formula	symmetry	system	theory	remark	surface energy [J/m2]
Ni3In2Bi2	C2/m	(001) surface, 10.2 Å film	r2SCAN	-	0.6
NiAuCu2In2 (11-20) surface	#156	8.8 Å film	PBEsol	-	1.0
L12 HfAl3 (111) surface	-	16.4 Å film	PBE	doubtful: it includes the strain energy of another functional's geometry	0.9
MgPbO2	P4/nmm	(100) surface, 6.4 Å film	PBEsol+D3(BJ)	doubtful: it includes the strain energy of another functional's geometry	1.2